Computed values

Li2BaBi2S2 [No. 166] by r²SCAN+rVV10 → calculated minimum direct band gap 0.95 eV
RbBiO2 [No. 46] by HSE06 hybrid DFT → calculated minimum direct band gap 2.68 eV
Ca3PbS4 [Cmmm] by HSE06 hybrid DFT → calculated minimum direct band gap 3.30 eV, density ρ 3.92 g/cm^3, E_hull (compound itself excluded from the hull) 19 meV atom⁻¹
Li2PbSiO4 [No. 31] by HSE06 hybrid DFT → calculated minimum direct band gap 4.60 eV
Rb3InP2 [No. 166] by r²SCAN+rVV10 → calculated minimum direct band gap 1.78 eV
CuBe2GaS4 [No. 82] by HSE06 hybrid DFT → calculated minimum direct band gap 3.36 eV, density ρ 3.54 g/cm^3, E_hull (compound itself excluded from the hull) 19 meV atom⁻¹
LiGe2P3 [No. 44] by HSE06+D3 → calculated minimum direct band gap 1.06 eV, density ρ 3.50 g/cm^3
Ca4P2O [I4/mmm] by HSE06 hybrid DFT → calculated minimum direct band gap 2.29 eV
KSnF3 [Imm2] by HSE06 hybrid DFT → calculated minimum direct band gap 5.65 eV, calculated SOC-corrected band gap 5.06 eV
Ca2PoI2 [R-3m] by HSE06+D3 → calculated minimum direct band gap 3.79 eV, density ρ 5.00 g/cm^3, E_hull (compound itself excluded from the hull) 9 meV atom⁻¹
CdTeO3 [No. 62] by r2SCAN meta-GGA → calculated minimum direct band gap 3.48 eV
α-SnSe [Pnma] by HSE06 hybrid DFT → calculated minimum direct band gap 1.52 eV; vs expt.: smallest direct gap 1.3 eV